DFT results

When strontium orthoarsenate (P2_1/c, no. 14) is calculated with r²SCAN, the effective electron mass in the b direction is 0.47 mₑ, the electron effective mass in a direction tilted 14 degrees from the c axis is 0.49 mₑ and the effective mass of conduction electrons along a direction inclined 14° to the reciprocal lattice vector a* is 0.50 mₑ.
When C15H8BrNS2 (P-1) is calculated with r2SCAN+rVV10, the electron mass 15° off the a-axis is 2.3 mₑ and the effective mass of electrons (15° from the normal to the a–c plane) is 6.1 mₑ.
When ytterbium rhenium oxide (YbRe3O12) (P6_3/m, no. 176) is calculated with r²SCAN, the electron effective mass along the c axis is 26 mₑ.
We ran r2SCAN+rVV10 on C23H29O4P (P1, no. 1) and found that its effective electron mass along a direction 14° from [010] is 8.4 mₑ and its effective mass of conduction electrons along a direction inclined 14° to the reciprocal lattice vector a* is 12 mₑ.
When La2NiO3F2 (Cccm, no. 66) is calculated with r2SCAN+U, the effective electron mass in the b direction is 2.7 mₑ, the electron m* (∥ a) is 5.9 mₑ and the electron effective mass along the c axis is 12 mₑ.
When AlSeI (Pca2_1, no. 29) is calculated with r2SCAN+rVV10, the electron effective mass along the c axis is 0.43 mₑ, the electron m* (∥ a) is 2.5 mₑ and the effective electron mass in the b direction is 3.3 mₑ.
We ran r2SCAN+rVV10 on C8H6Cl4CuN4 (P21/c) and found that its effective electron mass in the b direction is 3.8 mₑ.
When rubidium lithium chromium iodide (Rb2LiCrI6) (C2/m, no. 12) is calculated with r2SCAN+U+rVV10, the effective electron mass in the b direction is 1.4 mₑ, the effective electron mass at 12° to the [10−1] direction is 24 mₑ and the effective electron mass at 24° to the [101] direction is 42 mₑ.
We ran r²SCAN on actinium palladium oxide (Ac3PdO6) (P-1, no. 2) and found that its effective electron mass at 7° to the [110] direction is 5.7 mₑ and its effective electron mass at 26° to the [1−10] direction is 7.0 mₑ.
We ran r²SCAN on Li2Mg3NpS6 (C2/m) and found that its effective mass of electrons along the ab-plane normal is 5.7 mₑ, its effective electron mass in the b direction is 10 mₑ and its electron m* (∥ a) is 24 mₑ.
When Mn3NpO6F2 (C2/m, no. 12) is calculated with r2SCAN+U, the effective electron mass in the b direction is 1.9 mₑ, the effective mass of conduction electrons along a direction inclined 16° to the reciprocal lattice vector a* is 2.2 mₑ and the electron effective mass in a direction tilted 16 degrees from the c axis is 4.5 mₑ.
We ran r²SCAN on CaPbTeO6 (P312, no. 149) and found that its in-plane (ab) electron effective mass is 0.39 mₑ and its electron effective mass along the c axis is 0.57 mₑ.